First-principles data

Task: estimate the transition-state theory with Eckart tunneling on PBE0-D3(BJ)//ωB97X-D3(BJ) result for the gas-phase protolysis ReF6 + CH3OH → Re(CH3O)F5 + HF (remark: the same calculation in ωB97M-V missed its lab check on rates; strong spin-orbit coupling is left out).
Answer: log10 k at 100 °C (high-pressure limit, k in cm³ molecule⁻¹ s⁻¹) -19.7, log10 k at 200 °C (high-pressure limit, k in cm³ molecule⁻¹ s⁻¹) -18.6, log10 k at 300 °C (high-pressure limit, k in cm³ molecule⁻¹ s⁻¹) -17.9 and log10 k at 400 °C (high-pressure limit, k in cm³ molecule⁻¹ s⁻¹) -17.3